* In2LiS3Br (R-3m): DFT (r2SCAN) lithium electric field gradient (Vzz) 0.155 ×10²¹ V/m², EFG asymmetry parameter η at the Li site 0.00, size of the Li NMR quadrupolar coupling CQ 0.150 MHz, Li NQR frequency ν_NQR (highest line) 0.075 MHz, sulfur electric field gradient (Vzz) -4.63 ×10²¹ V/m², EFG asymmetry parameter η at the S site 0.13
* Cd2RuC6N6 (P-31m): DFT (r2SCAN) cadmium electric field gradient (Vzz) 1.00 ×10²¹ V/m², EFG asymmetry parameter η at the Cd site 0.00, ruthenium electric field gradient (Vzz) -2.51 ×10²¹ V/m², EFG asymmetry parameter η at the Ru site 0.00, size of the Ru NMR quadrupolar coupling CQ 28.0 MHz, Ru NQR frequency ν_NQR (highest line) 8.39 MHz